SiC$_{2}$ (silicon dicarbide) (space group P$\bar{3}$m1) ((0001) biaxial strain, ε = -1%) was studied in non-SCC DFTB (tight binding), where its strain-induced change in total energy equals 3.509 meV/atom and its average in-plane stress (tensile positive) equals -6.149 GPa.
Within PBE+D3(BJ), γ-gallium monoselenide ((0001) biaxial strain, ε = -2%) is found to have a lowest zone-centre optic mode frequency (negative when imaginary) of 54.92 cm-1.
Within GGA-PBEsol, AlN (aluminium nitride) is found to have an orientationally averaged effective hole mass (harmonic average) of 0.645 mₑ.
NbTiCN (space group P4/mmm) was studied in r2SCAN meta-GGA, where its electronic DOS in a window of about ±0.2 eV centered on the Fermi energy equals 0.356 states/eV per atom and its mean Fermi speed equals 7.819 10⁵ m/s.